First-principles data

tellurium(IV) oxide in P3<sub>2</sub>21, No. 154 / r2SCAN meta-GGA / theoretical electronic band gap: 1.8 eV; vs measured: TeO2 (α, P41212): optical gap 3.75 eV
B<sub>2</sub>C<sub>8</sub>Sr in C2/c, No. 15 / HSE06 hybrid DFT / theoretical electronic band gap: 0.8 eV
Nb4CN2S2 in P-3m1 / vdW-DF3-opt2 / theoretical electronic band gap: 0.0 eV
Te8S in C2 / HSE06 hybrid DFT / theoretical electronic band gap: 1.2 eV
Mo<sub>2</sub>S<sub>4</sub>Se<sub>2</sub>Si in P2<sub>1</sub>/c, No. 14 / HSE06 hybrid DFT / theoretical electronic band gap: 1.7 eV
lithium vanadium oxyfluoride in P-3m1, No. 164 / r2SCAN+U / theoretical electronic band gap: 1.1 eV
B<sub>4</sub>Hf<sub>2</sub>NZr in R-3m, No. 166 / r2SCAN meta-GGA / theoretical electronic band gap: 0.0 eV
CsIBr2 in P63/mmc / HSE06+D3 / theoretical electronic band gap: 2.9 eV
Be<sub>5</sub>CO<sub>5</sub> in Imm2, No. 44 / DD-r2SCANH / theoretical electronic band gap: 5.1 eV
B<sub>4</sub>N<sub>2</sub>O<sub>3</sub> in C2/c, No. 15 / r2SCAN+rVV10 / theoretical electronic band gap: 5.4 eV
Bi<sub>2</sub>Cs<sub>3</sub>O<sub>12</sub>V<sub>3</sub> in R3c, No. 161 / r2SCAN meta-GGA / theoretical electronic band gap: 3.4 eV
TiMnCoGe in F-43m / r2SCAN meta-GGA / theoretical electronic band gap: 0.3 eV
B<sub>2</sub>S<sub>4</sub>Zn in I-4, No. 82 / G0W0 with spin-orbit coupling / theoretical electronic band gap: 4.1 eV
ordered Ga<sub>0.75</sub>Al<sub>0.25</sub>N in I-42m, No. 121 / G0W0 with spin-orbit coupling / theoretical electronic band gap: 4.0 eV; vs measured: Ga0.75Al0.25N (alloy): optical gap 4.2 eV (film, nanostructure, 10 K, approximate absorption edge, waveguide layer in GaN quantum dot heterostructure, photoluminescence excitation)
CdHgZn in I4mm, No. 107 / r2SCAN+rVV10 / theoretical electronic band gap: 0.0 eV
K<sub>2</sub>NaO<sub>4</sub>P in Pnma, No. 62 / HSE06 hybrid DFT / theoretical electronic band gap: 6.1 eV
In<sub>4</sub>Sb<sub>3</sub> in R-3m, No. 166 / rev-vdW-DF2 / theoretical electronic band gap: 0.0 eV
CaHfO3 in R-3 / HSE06 hybrid DFT / theoretical electronic band gap: 6.7 eV
Cs2Cd2InAlTe6 in C2 / HSE06 hybrid DFT / theoretical electronic band gap: 2.2 eV
hexagonal perovskite Ba<sub>5</sub>Nb<sub>4</sub>O<sub>15</sub> / HSE06 hybrid DFT / theoretical electronic band gap: 4.1 eV; vs measured: band gap 3.85 eV (layered perovskite)
gallium beta-alumina (Al<sub>11</sub>GaO<sub>17</sub>) / HSE06 hybrid DFT / theoretical electronic band gap: 5.6 eV
BeO<sub>3</sub>Pt in R-3c, No. 167 / HSE06 hybrid DFT / theoretical electronic band gap: 2.6 eV
Ga<sub>2</sub>O<sub>9</sub>Tb<sub>4</sub> in P2<sub>1</sub>/c, No. 14 / HSE06 hybrid DFT (remark: 4f levels left out) / theoretical electronic band gap: 5.2 eV
CaCu<sub>2</sub>GeSnTe<sub>4</sub> in Cm, No. 8 / HSE06 hybrid DFT / theoretical electronic band gap: 0.9 eV